DFT (r2SCAN) gives NbPt3 [P2_1/m, monoclinic] (-1.2% (010) biaxial strain) a DOS within ~0.4 eV of E_F of 0.465 states/eV per atom, a ΔE vs. the undeformed cell of 7.063 meV/atom and an average in-plane stress (tensile positive) of -6.024 GPa.